Br$_4$ILiU (space group C2/m, monoclinic) / r2SCAN+U shifted to the HSE06 gap / refractive index at long wavelengths 1.77 / electronic permittivity 3.14 / refractive index at 589 nm 1.83 / birefringence at long wavelengths 0.040 / birefringence at 589 nm 0.060 / Abbe number 16